r²SCAN+SOC predicts that a neutral Ga monovacancy (V$_\text{Ga}$) (next to 2 N) in orthorhombic Ga$_5$NAs$_4$ [Imm2, No. 44] (30-atom cell, μ$_i$ = μ$_i$(pure element)) (remark: doubtful: it includes the strain energy of another functional's geometry) has a formation energy of 2.56 eV.
PET-OMat-S (machine-learned potential) gives a neutral Nb monovacancy (V$_\text{Nb}$) in tetragonal TiNbRu$_2$ [P4/mmm, No. 123] (32-atom cell, μ$_i$ = μ$_i$(pure element)) a formation energy of 1.54 eV.
r2SCAN gives a neutral Zn vacancy (site 1 of 2) in MgZn6O7 [R3] (28-atom cell, from the pure elements) a formation energy of 6.23 eV.
PBEsol predicts that a neutral Zn antisite on the Rh site (Zn$_\text{Rh}$) in tetragonal MgRh$_4$Zn$_2$Ge [P4/mmm, No. 123] (32-atom cell, μ$_i$ = μ$_i$(pure element)) has a formation energy of 0.79 eV.
HSE06 gives a neutral As vacancy (next to 4 Ga) in Ga5AlAs2Sb4 [Cm] (36-atom cell, from the pure elements) (remark: doubtful: it includes the strain energy of another functional's geometry) a formation energy of 3.54 eV.
HSE06 gives a neutral Sn vacancy (next to 6 Ag, 2 In and 4 Sn) in Au2Ag7InSn2 [Amm2] (36-atom cell, from the pure elements) (remark: doubtful: it includes the strain energy of another functional's geometry) a formation energy of -0.98 eV.
PBEsol gives a neutral P monovacancy (V$_\text{P}$) (next to 4 Al) in monoclinic InAl$_2$N$_2$P [Cm, No. 8] (36-atom cell, μ$_i$ = μ$_i$(pure element)) (remark: doubtful) a formation energy of 3.00 eV.
HSE06 gives a neutral F monovacancy (v$_\text{F}$) (site 2 of 2) in monoclinic RbH$_4$VO$_2$F$_4$ [C2/c, No. 15] (24-atom cell, μ$_i$ = μ$_i$(pure element)) (remark: doubtful: it includes the strain energy of another functional's geometry) a formation energy of 5.17 eV.
r2SCAN predicts that a neutral Sc monovacancy (V$_\text{Sc}$) (11-fold site) in orthorhombic Sc$_5$Ga$_2$Si [Fmmm, No. 69] (32-atom cell, μ$_i$ = μ$_i$(pure element)) has a formation energy of 2.10 eV.
mBEEF gives a neutral Si antisite on the Pd site (Si$_\text{Pd}$) (next to 4 Ge, 4 Ni, 4 Pd and 1 Si) in tetragonal Pd$_2$Ni$_2$GeSi [P4mm, No. 99] (24-atom cell, μ$_i$ = μ$_i$(pure element)) (remark: doubtful: it includes the strain energy of another functional's geometry) a formation energy of 2.90 eV.
r2SCAN predicts that the neutral F interstitial (F$_\text{i}$) in orthorhombic Ga$_2$Al$_3$As$_4$Sb [Imm2, No. 44] (30-atom cell, μ$_i$ = μ$_i$(pure element)) has a formation energy of -3.01 eV.
rVV10 predicts that neutral interstitial Nb (Nb$_\text{i}$) in rhombohedral NbMoSe$_4$ [R3m, No. 160] (24-atom cell, μ$_i$ = μ$_i$(pure element)) has a formation energy of 0.77 eV.
HSE06 predicts that a neutral Ba interstitial in Ba8SrPt4 [P-1] (26-atom cell, from the pure elements) (remark: doubtful: it includes the strain energy of another functional's geometry) has a formation energy of 1.01 eV.
PBEsol gives a neutral Zr monovacancy (V$_\text{Zr}$) (15-fold site) in orthorhombic Zr$_3$AuC [Cmcm, No. 63] (30-atom cell, μ$_i$ = μ$_i$(pure element)) a formation energy of 4.43 eV.
PBEsol gives a neutral Cu monovacancy (V$_\text{Cu}$) in tetragonal CuGa$_2$Te$_4$ [I$\bar{4}$2m, No. 121] (35-atom cell, μ$_i$ = μ$_i$(pure element)) a formation energy of 0.67 eV.
PET-MAD-S 1.6 (machine-learned potential) gives a neutral Si monovacancy (V$_\text{Si}$) in orthorhombic Ti$_2$SiGe$_3$ [C222, No. 21] (36-atom cell, μ$_i$ = μ$_i$(pure element)) a formation energy of 1.42 eV.
PBEsol gives neutral interstitial Mg (Mg$_\text{i}$) in tetragonal KNaMg$_2$P$_2$ [P4mm, No. 99] (24-atom cell, μ$_i$ = μ$_i$(pure element)) a formation energy of 2.50 eV.
TPSS predicts that a neutral Ba monovacancy (V$_\text{Ba}$) in trigonal BaCaZn$_2$Ga$_2$ [P$\bar{3}$m1, No. 164] (24-atom cell, μ$_i$ = μ$_i$(pure element)) (remark: doubtful: it includes the strain energy of another functional's geometry) has a formation energy of 2.87 eV.
r2SCAN gives a neutral Nb antisite on the Sc site (Nb$_\text{Sc}$) in tetragonal ScNbSi [P4/nmm, No. 129] (24-atom cell, μ$_i$ = μ$_i$(pure element)) a formation energy of 0.54 eV.
r²SCAN+rVV10 predicts that a neutral Ni-on-P antisite in ScNi2P2 [P-3m1] (30-atom cell, from the pure elements) has a formation energy of 3.22 eV.
r2SCAN predicts that the point defect v_Nd^{×} in hexagonal NdH3O3 (28-atom cell, from the pure elements) (remark: doubtful: the cell isn't fully relaxed) has a formation energy of 11.92 eV.
HSE06 predicts that a neutral Cu interstitial in PbCdSn2Se4 [P-1] (32-atom cell, from the pure elements) (remark: doubtful: it includes the strain energy of another functional's geometry) has a formation energy of 1.17 eV.
r2SCAN gives a neutral vanadium antisite on the Al site (site 2 of 2) in orthorhombic V$_{12}$Al$_3$Ge [Pmmm, No. 47] (32-atom cell, μ$_i$ = μ$_i$(pure element)) a formation energy of 0.37 eV.
PBEsol predicts that a neutral N vacancy (next to 3 Hf and 3 Ti) in Hf2Ti2N3 [P-1] (35-atom cell, from the pure elements) has a formation energy of 3.99 eV.